Simulation summary

Formula, Symmetry, System, Method, Remark, Result
Al2CaSi2, "P-3m1, no. 164", +3% biaxial (0001) strain at constant perpendicular cell length, DFT (PBEsol), -, lowest zone-center optical phonon frequency (negative if imaginary) 105.8 cm-1
BiInS3, -, ultrathin sheet, HSE03, -, electron affinity χ 5.81 eV
AsClCuGa, "I212121, no. 24", -, hybrid DFT (HSE06), "doubtful: the step to a band edge, which was taken from another method's bands, may not hold here", calculated band gap 1.22 eV
Bi2CsLaO7, "P4/mmm, no. 123", -, SevenNet-l3i5 (machine-learned potential), -, incompressibility 58 GPa